Simulation summary

compound  symmetry  functional  Voigt–Reuss–Hill shear modulus [GPa]  aggregate Young's modulus Y (VRH) [GPa]  single-crystal elastic constant C11 [GPa]  single-crystal elastic constant C12 [GPa]  single-crystal elastic constant C13 [GPa]  single-crystal elastic constant C33 [GPa]
Ba$_2$Cd$_3$Ge  R$\bar{3}$m  PET-MAD-S 1.6 (machine-learned potential)  19.15  48.86  64.22  27.31  22.90  54.37